First-principles data

HSE06 run on zincblende gallium(III) phosphide [F-43m, cubic], As in an interstitial position, in the lowest-energy configuration along its migration path (remark: a rival form or path lies close; not checked against measurements) finished: relaxation volume for q = +1, EF at the VBM = 27.7 Å³, relaxation volume for q = +1, EF at the CBM = 24.5 Å³
r2SCAN run on cubic scandia, Cl in an interstitial position, in the lowest-energy configuration along its migration path (remark: a rival form or path lies close; not checked against measurements) finished: relaxation volume for q = +1, EF at the VBM = 19.6 Å³, relaxation volume for q = +1, EF at the CBM = 21.0 Å³
r2SCAN run on zirconium disilicide (ZrSi2) [Cmcm, orthorhombic], B trapped at a vacancy of Si, most stable of the nonequivalent Si vacancy sites, B neighboring 2 Si (remark: rough, from a coarse k-mesh) finished: relaxation volume ΔV_rel = -8.3 Å³
DD-r2SCAN run on β-Ga2O3 [C2/m], Ge on Ga's site next to N on O's site, in its lowest form at each charge (remark: the pair may not be bound; not checked against measurements) finished: relaxation volume for q = +2, EF at the VBM = 1.7 Å³, relaxation volume for q = +2, EF at the CBM = 16.1 Å³, gradient of formation energy against tensile biaxial strain, (001) plane, charge +2, p-type limit (EF at VBM) = -144 meV/%, formation energy strain slope, uniaxial tension ∥ [100], q = +2, EF − E_VBM = 0 = -92 meV/%
r2SCAN run on nickel monoaluminide (NiAl) [Pm-3m, cubic], He trapped at a vacancy of Al, 7 Al and 7 Ni neighbouring He, after migration of one Ni from its own sublattice to that of Al (remark: rough, from a coarse k-mesh) finished: relaxation volume ΔV_rel = -2.2 Å³
r2SCAN run on wurtzite AlN [P63mc], Sc on Al's site next to Sc on Al's site, in its lowest form at each charge (remark: not checked against measurements) finished: relaxation volume for q = -1, EF at the VBM = 16.5 Å³, relaxation volume for q = -1, EF at the CBM = 9.7 Å³, gradient of formation energy against tensile biaxial strain, (001) plane, charge -1, p-type limit (EF at VBM) = -454 meV/%, strain derivative of the defect formation energy for uniaxial stress along [100] (tensile strain positive), charge state -1, EF at the VBM, minimum over defect orientations = -170 meV/%, max. dE_f/dε over orientations (uniaxial stress ∥ [100], tensile ε > 0, q = -1, EF = E_VBM) = -146 meV/%
r2SCAN run on Al5W [P6322], interstitial C next to a vacancy of Al, vacancy on the 6g Al site finished: ΔV_rel, 216-site supercell = 3.3 Å³, minimum interatomic distance between the defect atom and W = 1.96 Å, C–vacancy-centre distance = 1.93 Å
r2SCAN run on α-aluminum oxide, Ca–N defect pair (Ca_Al–N_O), ground-state configuration in each charge state (remark: not checked against measurements) finished: relaxation volume of the defect with charge 0 = 14.6 Å³, slope of the defect formation energy versus biaxial strain in the (001) plane (tensile positive) for charge state 0 = -360 meV/%, lowest slope of formation energy vs. tensile strain among defect orientations, uniaxial stress along [100], charge 0 = -202 meV/%, strain sensitivity of the defect formation energy under [100] uniaxial tensile stress, signed maximum over orientations (q = 0) = -80 meV/%
HSE06 run on alpha-quartz silicon dioxide [P3221, trigonal], S–vacancy defect pair (S_O–V_Si), ground-state configuration in each charge state (remark: depends on the cell's size; energies and stresses disagree on it; not checked against measurements) finished: relaxation volume for q = -2, EF at the VBM = -6.2 Å³, relaxation volume for q = -2, EF at the CBM = -39.8 Å³
DD-r2SCAN run on cubic indium(III) oxide, C–Mo defect pair (C_O–Mo_In), ground-state configuration in each charge state (remark: not checked against measurements) finished: relaxation volume for q = +1, EF at the VBM = -1.5 Å³, relaxation volume for q = +1, EF at the CBM = 4.2 Å³, minimum dE_f/dε over defect orientations for biaxial tensile strain in the (001) plane, q = +1, EF at the VBM = 14 meV/%, (dE_f/dε_∥)_max over orientations, (001) biaxial strain, tension positive, q = +1, EF = E_VBM = 22 meV/%, strain derivative of the defect formation energy for uniaxial stress along [110] (tensile strain positive), charge state +1, EF at the VBM, minimum over defect orientations = -19 meV/%, max. dE_f/dε over orientations (uniaxial stress ∥ [110], tensile ε > 0, q = +1, EF = E_VBM) = 29 meV/%
HSE06 run on ZB indium(III) phosphide, Re-for-In substitution, ground-state configuration in each charge state finished: relaxation volume for q = +1, EF at the VBM = -11.6 Å³, relaxation volume for q = +1, EF at the CBM = 2.6 Å³, gradient of formation energy against tensile biaxial strain, (001) plane, charge +1, p-type limit (EF at VBM) = 47 meV/%, formation energy strain slope, uniaxial tension ∥ [110], q = +1, EF − E_VBM = 0 = 23 meV/%
HSE06 run on ZrSiO4 [I41/amd], interstitial N, in the lowest form on its migration path (remark: a rival form or path lies close; not checked against measurements) finished: relaxation volume for q = -3, EF at the VBM = 6.5 Å³, relaxation volume for q = -3, EF at the CBM = -6.7 Å³